DFT results

rev-vdW-DF2 predicts that the band of the O-H stretch of hydrogen-bonded OH bonded to Si (the higher in wavenumber of 2 such; one mode per cell) at the reacting site before the step O-H* + O-SiCl3* → (O)2SiCl2* + HCl (earlier: SiCl4 binds at O-H and loses Cl as HCl) on amorphous SiO$_{2}$ surface with 4.1 OH groups per nm² (cell covering 1.5 square nanometres) (remark: such values missed their lab check in r2SCAN+rVV10; one small patch, and a learned potential made the glass) has a harmonic normal-mode frequency of 3590 cm-1.

ωB97M-V//ωB97X-D3(BJ) gives gaseous Cd (name: cadmium atom) (remark: not checked against measurements) an adiabatic IE of 8.80 eV.

r²SCAN+rVV10 with HSE06 band edges predicts that the point defect Bi$_{\mathrm{W}}$ in 2H-tungsten diselenide (remark: a charge may not be stable; this method missed its lab check) has a maximum stable charge state of 1 e and a lowest stable charge state of -2 e.

r²SCAN predicts that Mg-doped polar orthorhombic HfO$_{2}$ (Pca2₁) with Mg on 3.12% of cation sites and charge-compensating vacancies on 1.56% of O sites ((111) growth plane, +1% biaxial strain, disorder represented by a single quasi-random Hf$_{31}$MgO$_{63}$ supercell) (remark: not checked against measurements) has a mean strain-clamped static permittivity, electronic plus ionic of 22.5, an out-of-plane static dielectric constant at fixed strain of 21.8, an ε$_{∞}$ (mean) of 4.63, an ε$_{11}$^S (static, a = long axis) of 19.5, a static relative permittivity ε$_{r}$ along the b axis at constant strain of 24.4 and a polar-axis (c) static dielectric constant, strain-clamped of 23.6.

r²SCAN+rVV10 predicts that the etch step HCl(g) → Cl (on 3 Ti) + H (on 3 Ti) (HCl breaking its H-Cl bond) on bare Ti(0001) (1.19 nm² cell) (remark: not checked against measurements; r2SCAN+rVV10's magnetism here may be an artefact) has a ΔE$_{rxn}$ (separated reactants → product) of -4.15 eV.

ωB97M-V/SMD//B3LYP-D4 predicts that the wet-etch reaction in which aqueous F⁻ breaks the Si-Si bond of silicon modeled as a SiH$_{2}$(OH)-SiH$_{2}$OH cluster (1 M etchant, 3 more waters treated explicitly, associative channel) (remark: this method missed its lab check) has a Δ‡G at 25 °C (greatest increase from the reactants or any preceding local minimum) of 62.5 kJ mol⁻¹, a decadic logarithm of the Eyring–Polanyi rate per bond in s⁻¹ at 25 °C with etchant at 1 mol dm⁻³ of 1.8 and a log10 of the bimolecular Eyring rate constant per bond (L mol⁻¹ s⁻¹, 25 °C, dilute limit) of 1.8.

RPBE//rev-vdW-DF2 gives the reaction Mo(C6H6)2* → Mo(cyclo[CCHCHCHCHCH])(C6H6)* + H* on Mo(110) precovered with 1.7 C6H6 per nm² (1.75 nm² cell) (remark: any barrier to entering the layer is left out) an E$_{a}$,app (from the gas-phase reactant) of 1.52 eV.

HSE06 on r²SCAN geometries predicts that an In atom (bonded to 6 O; 3.92 Å from the defect) at interstitial H (charge +1; as a hydroxyl; nearest metals Ga at 2.5 Å, Zn at 2.7 Å, In at 2.8 Å, Ga at 3.4 Å and Ga at 3.4 Å) in a-In–Ga–Zn–O with cation ratio In:Ga:Zn = 1:3:2 (remark: such values missed their lab check, which had only other elements; a learned potential made the glass) has a ¹¹⁵In quadrupole coupling C_Q (eQV_zz/h) of 351 MHz.

GGA-PBEsol gives the polar Pca2₁ phase of ZrO$_{2}$ with 6.25 cat.% Gd and 6.25 cat.% Ta (at zero stress, one Zr$_{28}$Gd$_{2}$Ta$_{2}$O$_{64}$ SQS realization, spatially uniform switching, roles of polar and spacer layers exchanged) (remark: not checked against measurements) an energy barrier for polarization reversal of 34.1 meV per formula unit, an energy offset of the reversed-polarization state from the starting state, without dopant migration of -2.2 meV per formula unit and a P$_{s}$ = ΔP/2 along the c axis of 53.9 μC/cm².

r²SCAN gives an O atom (bonded to 1 Ga and 2 Zn; to 2 Ga and 2 Zn without the defect; 2.27 Å from the defect) at an O vacancy holding one H (charge +1; as H on metal; the missing O was bonded to 1 In, 1 Ga and 2 Zn; nearest metals Zn at 2.1 Å, Ga at 2.1 Å, In at 2.1 Å, Zn at 2.3 Å and Zn at 3.3 Å) in am-InGaZnO$_{4}$ (remark: not checked against measurements; a learned potential made the glass; without the cell's charged background, about 0.2 eV higher per unit of positive charge; with the core hole its sign may differ) an initial-state O 1s core-level binding energy shift relative to the O average in the defect-free film of -0.06 eV and an initial-state O 1s core-level binding energy shift relative to the same atom in the defect-free structure of 0.20 eV.

RPBE on r²SCAN+rVV10 geometries predicts that Nb single atom on pristine 1H-phase MoTe$_{2}$ monolayer, free-standing (remark: not checked against measurements; the top is a crossing of two electronic states; a trap on the path costs more to leave; assumes that the spin changes freely) has a through-sheet diffusion barrier from where the atom lands of 0.66 eV.

r²SCAN predicts that an O atom (neighbours Zn at 1.86 Å (which has 3 O), Ga at 1.90 Å (4 O), Zn at 1.99 Å (4 O), Zn at 2.07 Å (3 O); 2.73 Å from the defect) at an O vacancy holding one H (charge +1; as H on metal; the missing O was bonded to 1 Ga and 2 Zn; nearest metals Ga at 1.8 Å, Zn at 1.9 Å, Zn at 2.3 Å, Zn at 2.6 Å and Ga at 3.3 Å) in a-In–Ga–Zn–O with cation ratio In:Ga:Zn = 1:3:6 (remark: not checked against measurements; a learned potential made the glass; without the cell's charged background, about 0.2 eV higher per unit of positive charge; with the core hole its sign may differ) has an initial-state O 1s core-level binding energy shift relative to the O average in the defect-free film of 0.92 eV and an initial-state O 1s core-level binding energy shift relative to the same atom in the defect-free structure of 0.67 eV.

RPBE//r²SCAN+rVV10 gives the reaction Al* + 3 F* + N2H4(g) → Al vacancy + AlF3(N2H4)(g) at a top Al atom (originally bonded to 5 F) on alpha-AlF$_{3}$ (01-12), 5-fold coordinated site (simulation cell with a 1.92 nm² cross-section parallel to the surface) (remark: not checked against measurements) an overall reaction energy per atom removed of 1.78 eV.

r²SCAN predicts that the point defect Sb$_{\mathrm{Al}}$ in α-aluminum oxide in #167 (total spin moment of 1 μB in the +1 charge state and 0 μB in the 0 charge state) (remark: one charge is never the lowest (negative U)) has a mass-weighted displacement ΔQ between charge states +1 and 0 of 2.02 amu^½ Å and a maximum ionic displacement between the +1 and 0 charge states of 0.14 Å.

r²SCAN+rVV10 predicts that the reaction Mo(CO)6 → MoC6O6* (in which its C bonds to the surface's O) on hydroxylated monoclinic ZrO2(-111), with 4.5 bridging OH per nm² (1.33 nm² cell) has a bond distance of the new C-O bond in the final state of 1.32 Å.

DD-PBE0 gives F on O's site in amorphous In-Ga-Zn oxide (In:Ga:Zn = 2:2:1) (at an O site originally bonded to Ga at 1.93 Å, In at 2.09 Å, Zn at 2.15 Å, In at 2.15 Å, Fermi level at the conduction band minimum, against ½F2 and ½O2) (remark: a learned potential made the glass; not checked against measurements; one site in one model) a defect formation energy, q = +1 of -0.56 eV.

HSE predicts that an O atom (bonded to 1 Si at 1.65 Å and 2 Zn at 1.87 to 2.08 Å; 0.1 Å into the amorphous InGaZnO4 from the interface) in a stack of amorphous SiO$_{2}$ on an amorphous InGaZnO$_{4}$ substrate (structural model 2) (remark: one small model of the interface) has an O IAO charge (ground state) of -1.13 e.

r²SCAN gives the point defect Al$_{\mathrm{i}}$ in copper dialuminide in #140 (with one copper atom dislodged from its original site) a relaxation volume V$_{rel}$ calculated with a supercell of 192 lattice sites of 24.9 Å^3 and a shortest defect–Cu distance of 2.37 Å.

B2GP-PLYP-D3(BJ)//ωB97X-D3(BJ) predicts that the electron-induced dipolar dissociation of gaseous WO(OH) into WO⁺ and OH⁻ (remark: not checked against measurements) has a thermodynamic threshold (T = 0 K) of 10.97 eV.

GGA-PBEsol predicts that Er-doped polar orthorhombic Hf$_{0.5}$Zr$_{0.5}$O$_{2}$ (Pca2₁) with Er on 6.25% of cation sites and charge-compensating vacancies on 1.56% of O sites ((111) film, 0% biaxial strain, Hf$_{15}$Zr$_{15}$Er$_{2}$O$_{63}$ SQS cell, single domain, axis 1 = long axis, axis 3 ∥ P (fluorite reference)) (remark: not checked against measurements) has a piezoelectric stress constant e33 of -1.23 C/m2, a piezoelectric stress constant e31 of -1.19 C/m2, a piezoelectric stress constant e32 of -1.44 C/m2, a piezoelectric stress constant e15 of -0.17 C/m2 and a piezoelectric stress constant e24 of 0.71 C/m2.

r²SCAN+rVV10 gives the reaction As-As + H2O → As-OH + H-As of one molecule with one As-As bond in amorphous As2Se3 (at one 2.48 Å bond picked as typical, with the attacked As bonded to 2 Se and 1 As, and the leaving As to 2 Se and 1 As at angles of 87° and 88° to the bond, in the product) (remark: a learned potential made the glass) a Bader charge on As at the site of attack of 0.95 e, a Bader charge on the leaving As atom of 0.58 e, an atoms-in-molecules (AIM) net charge of the molecule's oxygen of -1.21 e and an AIM charge on the hydrogen atom being transferred of -0.23 e.

r²SCAN+rVV10//rev-vdW-DF2 predicts that the reaction CH3N(C)CH2C(CH2)O* + O* → CH3N(C)CH2C(CH)O* + OH* on Ni(111) (remark: the same calculation in rev-vdW-DF2 missed its lab check) has an E$_{a}$ relative to separately adsorbed reactants of 1.14 eV.

PBE0-D3(BJ)//ωB97X-D3(BJ) gives the gas-phase dissociative electron attachment e⁻ + GaF2(NH2) → GaF2⁻ + NH2 (remark: not checked against measurements) a thermodynamic threshold (T = 0 K) of 0.79 eV.

r²SCAN+rVV10 gives a freestanding HfO$_{2}$ membrane with (100) faces and 2 cation layers, derived from the polar oIII polymorph (Pca2_1) (polar axis ∥ c, double-sided H$_{2}$O adsorption at 2 per 25 Å² per face) (remark: not checked against measurements) a polar displacement at the film centre normalised to bulk, projected on the bulk polarisation direction of 99 %, a magnitude of the in-plane cation off-centering relative to the anions at the slab center of 0.285 Å and an absolute value of the out-of-plane polar displacement u$_{OOP}$ (cations relative to anions, slab centre) of 0.000 Å.